Computed values

Calculations on bis(ethylcyclopentadienyl)ruthenium adsorbed on a full inhibitor layer of CF3C2H4SH (bound by CF3C2H4SH → C3H4SF3* + ½ H2; 5.6 per nm²), less one molecule per cell, on bare TiN(100) (1.78 nm² cell) with r2SCAN+rVV10 (remark: not checked against measurements) yield a molecular ΔE_ads (negative for binding) of -0.72 eV. With HSE06-D3(BJ)//r2SCAN+rVV10, we obtain for (cyclopentadienyl)trimethoxohafnium adsorbed on a full inhibitor layer of acetic acid (bound by AcOH + OH* → C2H3O2* + H2O; 6.7 per nm²), less one molecule per cell, on a-HfO₂ (6.7 OH/nm²) (1.19 nm² cell) (remark: not checked against measurements; includes a rearrangement of the surface; one patch of a glass that a learned potential made) a molecular ΔE_ads (negative for binding) of -0.84 eV. Calculations on pentakis(dimethylamido)tantalum adsorbed on a full inhibitor layer of aniline (bound by aniline → C6H6N* + ½ H2; 2.7 per nm²) on bare W(110) slab (1.48 nm² cell) with optB88-vdW//r2SCAN+rVV10 (remark: not checked against measurements) yield a molecular ΔE_ads (negative for binding) of -1.22 eV.